Calculated properties

formula & symmetry & functional & result \\
\hline
IO4Sc3 & Cmcm & r²SCAN & me* along a 1.0 mₑ; electron m* (∥ c) 1.7 mₑ; b-axis electron effective mass 9.8 mₑ \\
AuCaTe3Y & Cmcm & r²SCAN+rVV10 & me* along a 0.33 mₑ; b-axis electron effective mass 1.3 mₑ; electron m* (∥ c) 1.7 mₑ \\
Cu3K7O8 & P-1 & r²SCAN & electron m* (∥ c) 2.1 mₑ \\
Ac2K3O6Tl & C2/m & r²SCAN & electron effective mass in a direction tilted 2 degrees from the a axis 0.51 mₑ; b-axis electron effective mass 0.53 mₑ; electron effective mass at 2° from c* 0.64 mₑ \\
F8K2NaTh & Pmmm & r²SCAN & b-axis electron effective mass 5.7 mₑ \\
BaLa4Cr4TiO15 & C2/c & r²SCAN+U & electron effective mass perpendicular to the bc plane 1.3 mₑ \\
Gd2O2(CO3) & Ama2 & r²SCAN & b-axis electron effective mass 2.3 mₑ; electron m* (∥ c) 2.4 mₑ; me* along a 8.5 mₑ \\
AgCrTiS4 & P2 & r²SCAN & b-axis electron effective mass 2.6 mₑ; electron mass in a direction 8° away from the perpendicular to the b–c plane 2.7 mₑ; electron effective mass at 8° from the c axis 12 mₑ \\
BaRb2Se4Th & P2/m & r²SCAN+rVV10 & b-axis electron effective mass 0.50 mₑ; effective mass of electrons in the [101] direction 0.67 mₑ; electron effective mass at 2° from [10−1] 2.5 mₑ \\
C12H10Br2Te & I41 & r²SCAN+rVV10 & electron mass m* in the basal (ab) plane 2.1 mₑ; electron m* (∥ c) 8.7 mₑ \\
ordered Rb0.5Na0.5TlCl4 & I-4 & r²SCAN+rVV10 & electron mass m* in the basal (ab) plane 0.59 mₑ; electron m* (∥ c) 0.79 mₑ \\
BaLa2CrO5 & Immm & r²SCAN+U & electron m* (∥ c) 0.66 mₑ; b-axis electron effective mass 1.0 mₑ; me* along a 1.3 mₑ \\
As3Ba6Br2Cl & P-3m1 & r²SCAN+rVV10 & electron mass m* in the basal (ab) plane 0.47 mₑ; electron m* (∥ c) 0.46 mₑ \\
Cl6GaPaTl & P-31c & r²SCAN+rVV10 & electron mass m* in the basal (ab) plane 48 mₑ; electron m* (∥ c) 41 mₑ \\
alpha-Eu2GeS4 & - & r²SCAN & b-axis electron effective mass 0.64 mₑ; electron effective mass at 11° from [10−1] 0.67 mₑ; electron mass in a direction 21° away from the perpendicular to the b–c plane 1.7 mₑ \\
PbSr3Te4 & Pmmm & r²SCAN+rVV10 & b-axis electron effective mass 0.066 mₑ; me* along a 1.9 mₑ; electron m* (∥ c) 18 mₑ \\